Simulation summary

| Crystal | Space group | Method | Result |
|---|---|---|---|
| La17Al4Ge9N33 | F-43m | r²SCAN | Ge–N nearest-neighbor distance 1.80 angstrom; Al–N nearest-neighbor distance 1.88 angstrom; La–N nearest-neighbor distance 2.46 angstrom |
| Sc6Rh5Pd | Immm | r²SCAN | Sc–Rh nearest-neighbor distance 2.77 angstrom; Sc–Pd nearest-neighbor distance 2.81 angstrom |
| CuSe$_4$S$_2$Br$_2$ | P$\bar{1}$ | r2SCAN+rVV10 | Se–S nearest-neighbor distance 2.21 angstrom; Cu–Se nearest-neighbor distance 2.43 angstrom; Cu–Br nearest-neighbor distance 2.44 angstrom |
| Ca2InGaS5 | Cmc21 | r²SCAN | Ga–S nearest-neighbor distance 2.22 angstrom; In–S nearest-neighbor distance 2.51 angstrom; Ca–S nearest-neighbor distance 2.84 angstrom |
| radium technetium oxide (Ra$_3$TcO$_6$) | C2/m | r²SCAN | Tc–O nearest-neighbor distance 1.87 angstrom; Ra–O nearest-neighbor distance 2.65 angstrom |
| barium protactinium selenide (BaPa$_2$Se$_5$) | I4/mcm | r2SCAN+rVV10 | Pa–Se nearest-neighbor distance 2.85 angstrom; Ba–Se nearest-neighbor distance 3.41 angstrom |
| BaSn2GeBr8 | P2/m | r2SCAN+rVV10 | Ge–Br nearest-neighbor distance 2.79 angstrom; Sn–Br nearest-neighbor distance 2.96 angstrom; Ba–Br nearest-neighbor distance 3.17 angstrom |
| Ni-Rh-Sn compound NiRhSn$_2$ | Pnnm | r²SCAN | Ni–Sn nearest-neighbor distance 2.63 angstrom; Rh–Sn nearest-neighbor distance 2.64 angstrom |
| NH$_4$V$_3$O$_7$ | P$\bar{1}$ | r2SCAN+U+rVV10 | N–H nearest-neighbor distance 1.02 angstrom; V–O nearest-neighbor distance 1.61 angstrom |
| Zn4TlP3 | R-3m | r²SCAN | Zn–P nearest-neighbor distance 2.34 angstrom; Tl–P nearest-neighbor distance 3.33 angstrom |
| Rb2TiCl4F2 | C2/m | r2SCAN+rVV10 | Ti–F nearest-neighbor distance 1.84 angstrom; Ti–Cl nearest-neighbor distance 2.36 angstrom; Rb–F nearest-neighbor distance 2.97 angstrom |
| C36 ThMg$_2$ | - | r²SCAN | Mg–Mg nearest-neighbor distance 2.94 angstrom; Th–Th nearest-neighbor distance 3.50 angstrom; Th–Mg nearest-neighbor distance 3.51 angstrom |
| orthorhombic Li$_3$CrF$_6$ | - | r2SCAN+U | Li–F nearest-neighbor distance 1.86 angstrom; Cr–F nearest-neighbor distance 1.89 angstrom |
| Ag$_2$InGeSe$_4$ | Pmn2$_1$ | r2SCAN+rVV10 | Ge–Se nearest-neighbor distance 2.43 angstrom; In–Se nearest-neighbor distance 2.62 angstrom; Ag–Se nearest-neighbor distance 2.63 angstrom |
| Nb-Rh-Cu compound Nb$_5$Rh$_6$Cu | Immm | r²SCAN | Rh–Cu nearest-neighbor distance 2.65 angstrom; Nb–Rh nearest-neighbor distance 2.66 angstrom; Nb–Nb nearest-neighbor distance 2.72 angstrom |
| Sc-Zr-Ga compound ScZr$_2$Ga | P4/mmm | r²SCAN | Sc–Ga nearest-neighbor distance 3.06 angstrom; Zr–Zr nearest-neighbor distance 3.06 angstrom |